monoclinic titanium molybdenum hydride TiMoH in Cm, -1% [001] uniaxial strain | DFT-PBEsol | longest distance from Ti to its first shell of neighbours: 1.880 Å | mean transverse strain: 0.430 %
orthorhombic intermetallic Ti4TaNb2Al9 in Pmmm, (010) biaxial strain, ε = +3% | DFT (LDA) | longest distance from Ti to its first shell of neighbours: 2.879 Å | strain normal to the (010) plane: -1.548 %
Hf2ZrTiO8 in Cm, -2% biaxial strain in the (010) plane | DFT (r2SCAN) | longest distance from Ti to its first shell of neighbours: 2.035 Å | strain normal to the (010) plane: 1.444 %
Pb3ZrTi2O9 in Pmm2, +2% biaxial strain in the (001) plane | DFT-PBEsol | longest distance from Ti to its first shell of neighbours: 2.044 Å | strain normal to the (001) plane: -3.056 %
HfTi3O8 in C222, +1.5% uniaxial strain along [100] | DFT-PBEsol | longest distance from Ti to its first shell of neighbours: 2.042 Å | mean transverse strain: -0.631 %
orthorhombic titanium tungsten silicide TiWSi4 in F222, (001) biaxial strain, ε = -0.8% | DFT-PBEsol | longest distance from Ti to its first shell of neighbours: 3.173 Å | strain normal to the (001) plane: 0.499 %
orthorhombic ordered Hf0.5Ti1.5N in Pmn21, (001) biaxial strain, ε = +1.2% | DFT (r2SCAN) | longest distance from Ti to its first shell of neighbours: 2.114 Å | strain normal to the (001) plane: -1.186 %
TiSiS2 in Pmm2, +1% uniaxial strain along [100] | PBE+D3(BJ) | longest distance from Ti to its first shell of neighbours: 2.522 Å | mean transverse strain: -0.305 %
Ti2Hf3Nb2C7 in Imm2, at 10 GPa | DFT-PBEsol | longest distance from Ti to its first shell of neighbours: 2.217 Å | change in volume: -3.334 %
HfZr2TiO8 in Cm, -1.2% uniaxial strain along [100] | DFT (r2SCAN) | longest distance from Ti to its first shell of neighbours: 2.025 Å | mean transverse strain: 0.427 %
WTiO4 in C2/m, -1.5% biaxial strain in the (001) plane | DFT-PBE | longest distance from Ti to its first shell of neighbours: 1.984 Å | strain normal to the (001) plane: 0.827 %
tetragonal strontium titanium tin oxide Sr2TiSnO6 in P4/m, (110) biaxial strain, ε = -2.25% | DFT-PBE (remark: doubtful) | longest distance from Ti to its first shell of neighbours: 1.995 Å
orthorhombic intermetallic TiTaAl6 in Cmmm, (010) biaxial strain, ε = -1.5% | DFT (r2SCAN) | longest distance from Ti to its first shell of neighbours: 2.856 Å | strain normal to the (010) plane: 0.588 %
orthorhombic titanium palladium silicide TiPdSi2 in Pmn21, (001) biaxial strain, ε = -3% | DFT-PBE | longest distance from Ti to its first shell of neighbours: 3.380 Å | strain normal to the (001) plane: 2.904 %
orthorhombic titanium vanadium niobium oxide TiV2NbO8 in Cmm2 | DFT-PBEsol | longest distance from Ti to its first shell of neighbours: 2.017 Å
monoclinic TiSiN2O in Cc, -1% [001] uniaxial strain | DFT-PBEsol | longest distance from Ti to its first shell of neighbours: 1.921 Å | mean transverse strain: 0.274 %
orthorhombic intermetallic TiTa in Cmmm, (001) biaxial strain, ε = +1% | DFT-PBEsol | longest distance from Ti to its first shell of neighbours: 2.835 Å | strain normal to the (001) plane: -1.285 %
NbTi3Si2Ge2 in Pmmm, at 7.5 GPa | DFT-PBEsol | longest distance from Ti to its first shell of neighbours: 2.900 Å | change in volume: -4.886 %
HfZrTi2Si8 in Amm2, -2% biaxial strain in the (001) plane | DFT (r2SCAN) | longest distance from Ti to its first shell of neighbours: 2.779 Å | strain normal to the (001) plane: 1.653 %
orthorhombic strontium calcium titanium oxide SrCaTi2O6 in Cmcm, (010) biaxial strain, ε = -1.5% | DFT-PBEsol | longest distance from Ti to its first shell of neighbours: 1.961 Å | strain normal to the (010) plane: 1.337 %
monoclinic titanium niobium nitride TiNb2N3 in C2/m, (001) biaxial strain, ε = +1.5% | DFT-PBEsol | longest distance from Ti to its first shell of neighbours: 2.142 Å | strain normal to the (001) plane: -1.139 %
TiF2Cl2 in Cmmm | r2SCAN+D3(BJ) | longest distance from Ti to its first shell of neighbours: 1.943 Å
HfTi3Si2Ge2 in Pm, -2.4% uniaxial strain along [100] | DFT-PBE | longest distance from Ti to its first shell of neighbours: 2.926 Å | mean transverse strain: 0.604 %
orthorhombic titanium silicide TiSi in Cmmm, (001) biaxial strain, ε = -4.5% | DFT-PBEsol | longest distance from Ti to its first shell of neighbours: 2.783 Å | strain normal to the (001) plane: 4.063 %
FeOCl-type TiNBr, (001) biaxial strain, ε = -1.5% | PBE+D3(BJ) | longest distance from Ti to its first shell of neighbours: 2.001 Å | strain normal to the (001) plane: 1.193 %
orthorhombic ordered TiSe0.5S0.5 in Imm2, (100) biaxial strain, ε = -0.75% | DFT-PBE | longest distance from Ti to its first shell of neighbours: 2.553 Å | strain normal to the (100) plane: 0.600 %
monoclinic Ti2ZrHfSi2Ge2 in Pm, (100) biaxial strain, ε = -2% | DFT (r2SCAN) | longest distance from Ti to its first shell of neighbours: 2.913 Å | strain normal to the (100) plane: 1.841 %
orthorhombic TiSiO4 in Cmmm, (001) biaxial strain, ε = -1% | DFT-PBE | longest distance from Ti to its first shell of neighbours: 1.994 Å | strain normal to the (001) plane: 0.596 %
WTi3Si2Ge2 in Pm, -1.2% biaxial strain in the (001) plane | DFT (r2SCAN) | longest distance from Ti to its first shell of neighbours: 3.019 Å | strain normal to the (001) plane: 0.894 %
orthorhombic barium titanium oxide Ba3Ti2O7 in Fmm2 | DFT-PBEsol | longest distance from Ti to its first shell of neighbours: 2.080 Å
Ti2NbMo3 in Cmmm, -1.2% biaxial strain in the (001) plane | DFT-PBEsol | longest distance from Ti to its first shell of neighbours: 3.135 Å | strain normal to the (001) plane: 1.345 %
TiPt3Si3Ge in Pm, +2% uniaxial strain along [010] | DFT-PBEsol | longest distance from Ti to its first shell of neighbours: 2.945 Å | mean transverse strain: -0.688 %